Within HSE06+D3(BJ), an O vacancy near the interface of a-HfO2 on ML WSe2 (3.5 Å from interface 2 in a-HfO2, coordinated by 4 Hf) (remark: one site in one model; shallow levels aren't counted; a lower structure may be missing) is found to have a stable charge state across the band gap of monolayer WSe2 of 2 e.